Within r²SCAN+rVV10, a surface Ta atom (bonded to 3 N, and to Mo and Cl of the adsorbate; level with the adsorbate-free surface's top heavy atom) beside reacted MoO2Cl2 (split into ClMo (on Ta), 2 × O (on Ta) and Cl (on Ta)) on bare θ-TaN(0001), ending in Ta (coverage 1.12 per nm²) (remark: the surface is metastable, as it has a lower form; other products may be lower) is found to have a minimum bond distance r<sub>min</sub>(Ta–N) of 2.21 angstrom, a longest Ta-N bond distance of 2.25 angstrom, a d(Ta–Mo_ads) of 2.50 angstrom and a d(Ta–Cl_ads) of 2.59 angstrom.